Computed values

LDA run on Zr₆ON (#149) (remark: doubtful: it includes the strain energy of another functional's geometry) finished: energy relative to the composition-weighted average of Zr₃O and Zr₃N in their P3̄1c forms = -0.722 meV atom⁻¹